First-principles data

formula; symmetry; theory; remark; formation energy referenced to the P4/mmm phases of Cd₃PtAu₂ and Cd₃NiAu₂ [meV per atom]
Cd₆NiPtAu₄; I4/mmm, no. 139; SCAN; doubtful: it includes the strain energy of another functional's geometry; -5.675